| Compound | Symmetry | Case | Theory | Remark | Result |
|---|---|---|---|---|---|
| monoclinic ordered Cd₂Ge₀.₅Si₀.₅O₄ | P2/m | biaxially strained by +1.6% in the (010) plane | GW (G₀W₀@PBE) | - | calculated band gap 1.51 eV |
| rhombohedral KInI₃ | R-3 | - | LDA | - | shear modulus (Hill average) 3.91 GPa; Young's modulus (Hill average) 10.96 GPa; elastic constant C11 28.13 GPa; elastic constant C12 16.39 GPa; elastic constant C13 16.36 GPa |
| orthorhombic La₃LuCo₄Sn₂ | Amm2 | external pressure of 4.5 GPa | r2SCAN | doubtful: it relaxed to a cell whose proportions differ from the given one's by over 8% | magnetic moment 0.35 μB per atom |
| cubic TaC | - | biaxially strained by -2.4% in the (111) plane | HSE06 | - | density of states within about 0.2 eV of the Fermi level 0.247 states/eV per atom; mean Fermi velocity 11.94 10⁵ m/s; energy relative to the unstrained cell 28.56 meV/atom; mean in-plane stress, positive in tension -17.89 GPa |